Task: estimate the r²SCAN+rVV10 result for SnO₂ (structure type: anatase) (fully relaxed, I41/amd, axes of the ideal anatase cell, a ≤ b) (remark: this method missed its lab check).
Answer: soft-mode frequency ω_s in the a direction 261 cm-1, soft TO mode frequency for E ∥ b 261 cm-1, soft phonon frequency for polarization along c 444 cm-1, soft-mode dielectric strength normalised to the sum over all polar phonons (E ∥ a) 0.61, fraction of the b-axis ionic permittivity due to the soft mode 0.61 and proportion of the ionic dielectric response along c arising from the soft phonon 1

Q: What does r²SCAN+rVV10 give for an O vacancy near the SiO₂/Si₀.₇₅Ge₀.₂₅(001) interface, with Si₀.₇₅Ge₀.₂₅ strained to Si (0.9 Å into the Si0.75Ge0.25 from interface 1, total charge 0, reaction: Si-Si + HF → Si-F + H-Si) (remark: one path at one site in one model; the reactants have a lower arrangement; not checked against measurements)?
A: The E_a (forward) is 0.76 eV and the reaction energy, ΔE is -1.61 eV.